DFT results

PBEsol+DMFT run on IrMoO₆Ru (P3m1), +1% biaxial strain in the (0001) plane, other dimensions held finished: largest long-lived d-shell local moment in the paramagnetic state = 1.833 μ_B, maximum instantaneous local moment of a d shell = 2.172 μ_B